Calculated properties

## beta-Ga$_{2}$O$_{3}$ (C2/m, #12), interstitial O, total spin moment of 1 μB in the -1 charge state and 0 μB in the -2 charge state, with a metastable structure in the -2 charge state
r²SCAN results
remark: one charge is never the lowest (negative U); this method missed its lab check
transition level above valence band (-1/-2): 2.27 eV
transition level below conduction band (-1/-2): 0.75 eV

## amorphous Ga-Zn-O with Ga:Zn = 5:1, O atom (bonded to 2 Ga; to 2 Ga and 1 Zn without the defect; 1.61 Å from the defect) at interstitial H (charge -1; as a hydroxyl; nearest metals Ga at 2.3 Å, Ga at 2.4 Å, Ga at 2.6 Å, Zn at 2.7 Å and Ga at 3.1 Å)
LAK on r²SCAN geometries results
remark: such values missed their lab check; a learned potential made the glass; metals trap two of the electrons
quadrupole coupling C_Q of ¹⁷O: -5.45 MHz

## α-cristobalite SiO2(101) with 4.9 single silanols per nm², band of the Si-O stretch of O bonded to Mo and Si (mixed with the bend of OH bonded to Si; one mode per cell) at the reacting site before the step O-Mo(NMe2)3* → O-MoH(NMe2)2* + MeN=CH2 (earlier: Mo(NMe2)4 binds at O-H and loses NMe2 as HNMe2), 1.6 nm² cell
GGA-PBEsol results
mean length of the stretching bonds: 1.607 Å

## HfO$_{2}$, recoiling O atom, monoclinic P2_1/c baddeleyite structure with a < b < c and β = 99°, CN = 3 (Hf), 192-atom cell, 0 K, knock-on direction [1 -0.98 0.34], 17° off aiming at a bonded neighbour, line of flight 0.6 Å from the Hf atom 2.0 Å in front
r²SCAN molecular dynamics results
greatest kinetic energy of any other atom (after a recoil of 11.9 eV): 1.9 eV
greatest kinetic energy of any other atom (after a recoil of 14.3 eV): 2.3 eV
greatest kinetic energy of any other atom (after a recoil of 17.2 eV): 2.9 eV
greatest kinetic energy of any other atom (after a recoil of 20.6 eV): 3.5 eV
greatest kinetic energy of any other atom (after a recoil of 24.8 eV): 4.3 eV
greatest kinetic energy of any other atom (after a recoil of 29.7 eV): 5.2 eV

## aqueous equilibrium [Fe(C$_{3}$H$_{2}$O$_{4}$)$_{2}$(H$_{2}$O)$_{2}$]⁻ + C$_{3}$H$_{2}$O$_{4}$²⁻ ⇌ [Fe(C$_{3}$H$_{2}$O$_{4}$)$_{3}$]³⁻ + 2 H$_{2}$O, ligand, in any protonation state: malonate
LC-ωPBE-D3(BJ)/SMD//B3LYP-D4 with no outer waters results
remark: the same calculation in ωB97M-V/SMD missed its lab check; the method's mean absolute error on like measurements is 10.4 log units
log10 of the binding constant at 25 °C: 12.9

## gas-phase dissociative ionization e⁻ + Y(NH2)(NEtMe)2 → Y(NH2)(NEtMe)⁺ (rearranged) + NEtMe + 2 e⁻
r²SCAN-D4//ωB97X-D3(BJ) results
remark: not checked against measurements
thermochemical threshold energy at 0 K: 8.43 eV

## β-phase Si$_{3}$N$_{4}$ (0001) surface with areal densities of 6.0 OH/nm² and 6.0 NH/nm², band of the antisymmetric N-C stretch of CH3 bonded to N (3 modes per cell) at the reacting site after the step O-H* + Hf(NMe2)4 → O-Hf(NMe2)3* + HNMe2, 1.5 nm² per periodic cell
r²SCAN+rVV10 results
remark: the product may have lower forms
mean length of the stretching bonds: 1.450 Å
Cartesian force constant between the bond's two atoms (along the bond): 20.6 eV/Å²

## amorphous In-Ga-Zn oxide (In:Ga:Zn = 10:1:1), O atom (bonded to 3 In and 1 Zn; 2.88 Å from the defect) at an O vacancy holding one H (charge -1; as H on metal; the missing O was bonded to 4 In; nearest metals In at 1.7 Å, In at 1.9 Å, In at 2.6 Å, In at 2.6 Å and In at 4.0 Å)
HSE06 on r²SCAN geometries results
remark: such values missed their lab check; a learned potential made the glass; it may ionize in a larger cell; metals trap two of the electrons, and in HSE06 such forms are almost never as stable as charge +1
quadrupole coupling C_Q of ¹⁷O: 3.17 MHz

## SiH$_{3}$ adsorbed at 6.5 CH$_{3}$ nm⁻² precoverage on the Si-terminated tetragonal MoSi$_{2}$(112) surface, slab cell with a surface area of 1.24 nm²
rev-vdW-DF2 results
remark: the surface itself rearranges; the layer has a lower arrangement that the search missed; may include a further rebuilding of the surface
shortest bond from adsorbate Si to surface Mo: 2.52 Å
shortest bond from adsorbate Si to surface Si: 2.69 Å
shortest bond from adsorbate H to surface Si: 1.77 Å
longest Si-H bond length within the adsorbate: 1.61 Å

## corundum (Al$_{2}$O$_{3}$), defect pair of Zn incorporated on the Al sublattice and Zn incorporated on the Al sublattice, charge +1, spin 3/2, about C1 symmetry, nucleus: O with 3 Al at 1.89 to 1.96 Å and 1 Zn at 2.14 Å, 2.48 Å from the atom with the most spin
HSE06 results
remark: the ground state is unsure
principal ¹⁷O hyperfine value (smallest in size): 10.9 MHz
principal ¹⁷O hyperfine value (middle in size): 11.3 MHz
principal ¹⁷O hyperfine value (largest in size): -57.9 MHz
core-polarization part of the isotropic ¹⁷O hyperfine coupling: 19.5 MHz

## amorphous Ga-Zn oxide (Ga:Zn = 2:1), Ga atom (bonded to 5 O; to 4 O without the defect; 2.42 Å from the defect) at interstitial H (charge -1; as a hydroxyl; nearest metals Ga at 2.4 Å, Ga at 2.5 Å, Ga at 2.6 Å, Ga at 2.8 Å and Zn at 3.0 Å)
r²SCAN results
remark: such values missed their lab check; a learned potential made the glass; metals trap two of the electrons; includes a lasting rearrangement of the glass
quadrupole coupling C_Q of ⁷¹Ga: 15.2 MHz
field-gradient asymmetry η: 0.10

## amorphous 1:4:1 indium-gallium-zinc oxide, In atom (bonded to 6 O; 3.56 Å from the defect) at an O vacancy (charge +2; the missing O was bonded to 1 Ga and 2 Zn; nearest metals Ga at 2.2 Å, Zn at 2.4 Å, Zn at 2.6 Å, Ga at 3.2 Å and Ga at 3.5 Å)
r²SCAN results
remark: not checked against measurements; a learned potential made the glass; includes a lasting rearrangement of the glass; without the cell's charged background, about 0.2 eV higher per unit of positive charge; with the core hole its sign may differ
initial-state In 1s binding-energy shift (relative to its element's mean in the defect-free film): -0.23 eV
initial-state In 1s binding-energy shift (relative to the same atom without the defect): 0.32 eV

## rhombohedral ZnInGaO$_{4}$ (R3m, #160), Au incorporated on the In sublattice, ordered model, q = +2, n$_{def}$ = 1×10²⁰ cm⁻³, without phonon-carrier scattering
r²SCAN + T-matrix and Boltzmann transport results
remark: this method missed its lab check on dopants that give free carriers; the defect's scattering is probably a little low; the change in the bonds probably reaches beyond the atoms calculated; the real, disordered material conducts heat much less well
mean phonon-defect scattering rate (0.5 THz): 0.039 ns⁻¹
mean phonon-defect scattering rate (1 THz): 0.57 ns⁻¹
mean phonon-defect scattering rate (1.5 THz): 3.1 ns⁻¹

## wurtzite ZnO, Pb incorporated on the Zn sublattice, isotropic average, with 1e20 neutral defects per cm³
r²SCAN + T-matrix and Boltzmann transport results
remark: this method missed its lab check
lattice thermal conductivity at 300 K (with only the defect's mass change): 29.8 W/(m K)
lattice thermal conductivity at 300 K (with only the defect's force-constant change): 29.4 W/(m K)

## GaN(10-10) terminated by one NH$_{2}$ per top Ga and one H per top N, loaded with 4.1 HF/nm², 0.99 nm² slab cell
HSE06//r²SCAN+rVV10 results
highest occupied level of the slab's upper half (relative to vacuum): -5.78 eV
lowest unoccupied level of the slab's upper half (relative to vacuum): -1.94 eV

## monoclinic ordered Ga$_{0.125}$Al$_{0.875}$N (Cm, #8), Au interstitial, ordered alloy
HSE06 results
distance from the Au atom to its nearest neighbour, N (charge +1): 1.95 Å
distance from the Au atom to its nearest neighbour, N (charge -1): 2.12 Å

## metal–insulator–metal stack of o-Hf$_{0.5}$Zr$_{0.5}$O$_{2}$ and two W(001) contacts, enriched in oxygen by 6.0 atoms per nm², O atom (bonded to 2 W at 2.03 to 2.45 Å and 2 Hf at 2.12 to 2.35 Å; 2.4 Å from the defect's centre; 1.7 Å into the orthorhombic Hf0.5Zr0.5O2 from the electrode's outer plane that the polarization points away from) at interstitial H (0.9 Å outside the electrode's outer plane that the polarization points away from) in a stack
r²SCAN ΔSCF results
remark: atoms' shifts narrowly missed their lab check; one small model of the interface; the stack has a lower, rebuilt form; the oxide's binding energies are probably too high
core-level O 1s binding energy (from the Fermi level, calibrated to one measured line): 530.02 eV

## amorphous Al$_{2}$O$_{3}$ with an amorphous ZrO$_{2}$ overlayer, O atom (bonded to 3 Al at 1.73 to 1.82 Å; 4.3 Å from the defect's centre; 3.0 Å into the amorphous Al2O3 from the interface) at an O vacancy (charge +1; spin moment 1 μB; 0.5 Å into the amorphous Al2O3 from the interface) in a stack
PBEsol ΔSCF on HSE06 geometries results
remark: atoms' shifts narrowly missed their lab check; one small model of the interface
initial-state part of the O 1s shift (relative to the same atom without the defect): 0.03 eV
final-state (screening) part of the O 1s shift (relative to the same atom without the defect): -0.03 eV

## reaction Ru(acac)2(CO)2* → Ru(acac)2(CO)* + CO* on Ru(0001) precovered with 5.0 CH3 per nm², 1.59 nm² cell, acac: acetylacetonate
harmonic transition-state theory on optB88-vdW//rev-vdW-DF2 results
remark: the same calculation in rev-vdW-DF2 missed its lab check on clean surfaces' barriers; any barrier to entering the layer is left out; may be too fast, as any rise to the separated fragments isn't counted
log10 of the reaction probability per collision from the gas (300 °C, if the layer doesn't block it): 0.0

## gas-phase reaction between ZrF$_{4}$ and SiF$_{2}$ yielding the insertion product Zr(SiF$_{3}$)F$_{3}$
PW6B95-D3(BJ) on a saddle from the learned potential OrbMol-v2 results
remark: not checked against measurements; DFT didn't confirm this saddle
transition-state electronic energy relative to the separated reactants (singlet path, step 2 of 2): -66.0 kJ/mol

## wurtzite AlN (P63mc), O on N's site next to Zr on Al's site, charge -1, spin 1/2, about Cs symmetry, nucleus: Al with 4 N at 1.87 to 1.89 Å, 2.95 Å from the atom with the most spin, mean of 2 alike
DD-PBE0 on HSE06 geometries results
remark: the sign means little, as η is near 1
quadrupole coupling eQVzz/h of ²⁷Al: 2.46 MHz

## bare Co(0001), B atom (bonded to 3 Cl, and to 3 Co of the surface) of intact adsorbed BCl3, coverage 1.19 per nm²
r²SCAN ΔSCF on r²SCAN+rVV10 geometries results
remark: not checked against measurements; at best metastable, as a reacted form is lower
core-level B 1s binding-energy shift (relative to B bonded to 3 Cl in gaseous BCl3, after adding the adsorbate-free surface's work function): -3.46 eV
initial-state part of the B 1s shift (relative to B bonded to 3 Cl in gaseous BCl3, after adding the adsorbate-free surface's work function): -0.18 eV
final-state (screening) part of the B 1s shift (relative to B bonded to 3 Cl in gaseous BCl3, after adding the adsorbate-free surface's work function): -3.28 eV

## SnO$_{2}$ (amorphous), reaction Sn-O + HCl → Sn-Cl + H-O of one molecule with one Sn-O bond, one scissile bond of 1.92 Å selected for a low-lying transition state, with 6 O around the target Sn and 2 Sn around the leaving O, whose other bond is at 140° to it
r²SCAN+rVV10 results
remark: this method missed its lab check on reaction energies; a learned potential made the glass; other bonds change too; the search is unsure in glasses with a metal; the molecule falls apart with no barrier; the attacked bond doesn't fully break
free energy of reaction (each gas at 1 bar, 25 °C): 0.29 eV
free energy of reaction (each gas at 1 bar, 400 °C): 0.91 eV
free energy of reaction (each gas at 1 bar, 900 °C): 1.72 eV

## HfZrO4 (Pc), C on O's site next to Sr on Hf's site, polar orthorhombic phase, Hf and Zr in alternate (001) planes, charge -1, spin 1/2, on the O site with 2 Hf and 1 Zr at a mean 2.11 Å, about C1 symmetry, nucleus: Hf with 7 O at 1.99 to 2.60 Å and 1 C at 2.17 Å, 2.17 Å from the atom with the most spin
HSE06 results
remark: the isotropic part lacks core polarization
isotropic ¹⁷⁷Hf hyperfine coupling a: 7.21 MHz
axial ¹⁷⁷Hf hyperfine coupling b (A∥ = a + 2b): 3.36 MHz

## Mo (Im-3m), W-F pair (W on Mo's site and F off-centre on a vacant Mo site), 108-site supercell, 4.58 Å apart, on lattice sites 4.46 Å apart, sharing 1 host neighbour, F beside 5 Mo
RPBE on rescaled r²SCAN geometries results
remark: the same calculation in r2SCAN missed its lab check on indium's pairs in Cu and Ag; may include binding to the vacancy beside F
binding energy (positive if they attract): 0.007 eV

## reaction Ni(iPr-amd)2* → Ni(iPr-amd)* + iPr-amd* on Al/Ni-terminated NiAl(110) precovered with 12.2 Al per nm², 1.64 nm² cell, iPr-amd: N,N'-diisopropylacetamidinate
rev-vdW-DF2 results
remark: this method missed its lab check on clean surfaces' barriers; the surface itself rearranges; the saddle has no imaginary mode on a rigid slab
activation barrier from the adsorbed reactant: 0.23 eV

## amorphous 4:1:1 indium-gallium-zinc oxide, O atom (bonded to 3 In; 2.04 Å from the defect) at interstitial H (charge +1; as a hydroxyl; nearest metals In at 2.5 Å, In at 2.5 Å, In at 2.8 Å, In at 3.0 Å and In at 3.3 Å)
r²SCAN results
remark: such values missed their lab check; a learned potential made the glass
quadrupole coupling C_Q of ¹⁷O: 4.79 MHz
field-gradient asymmetry η: 0.56

## (Zn, Sn)-codoped w-GaN with Zn on 25% and Sn on 25% of cation sites, no applied stress, one SQS realization with cell contents Ga$_{24}$Zn$_{12}$Sn$_{12}$N$_{48}$
r²SCAN+rVV10 results
remark: the gap is narrow, which makes responses unsure
mean Born effective charge of Ga (perpendicular to c): 2.71 e
mean Born effective charge of Ga (along c): 2.82 e
mean Born effective charge of Zn (perpendicular to c): 2.00 e
mean Born effective charge of Zn (along c): 2.13 e
mean Born effective charge of Sn (perpendicular to c): 3.28 e
mean Born effective charge of Sn (along c): 3.54 e

## zinc-blende InP, Ta incorporated on the In sublattice, M$_{tot}$ = 0 μ_B at q = +2, M$_{tot}$ = 1 μ_B at q = +1
r²SCAN results
remark: from an extrapolated curve; such barriers missed their lab check, and real ones can be far lower
classical capture barrier from the configuration-coordinate curves (electron capture at charge +2): 0.49 eV

## substitutional Zn on the W site in amorphous W$_{50}$Si$_{20}$N$_{30}$, site average
PBEsol on r²SCAN geometries results
remark: not checked against measurements; a learned potential made the glass; the glass settled further at some sites
substitution energy (against bulk Zn and bulk W): 1.15 eV

## monoclinic ZrO2 (P21/c), Al on Zr's site next to Si on Zr's site, charge 0, spin 1/2, about C1 symmetry, nucleus: Al with 6 O at 1.87 to 2.02 Å, part of the defect, 4.98 Å from the atom with the most spin
r²SCAN on HSE06 geometries results
remark: a lower, rearranged state exists
quadrupole coupling eQVzz/h of ²⁷Al: 5.60 MHz
net spin on the atom (in its Voronoi cell): 0.000 electrons

## clean anatase TiO$_{2}$(101), surface Ti atom (bonded to 5 O, and to Cl of the adsorbate; 0.8 Å below the adsorbate-free surface's top heavy atom; one of 2 alike) beside intact adsorbed SiH2Cl2, adsorption density 0.86 nm⁻²
PBEsol ΔSCF on r²SCAN+rVV10 geometries results
remark: its lab check passed, but had no case like this; at best metastable, as a reacted form is lower; less sure for a transition metal in a compound
core-level Ti 2p3/2 binding-energy shift (relative to the substrate's own line): -0.10 eV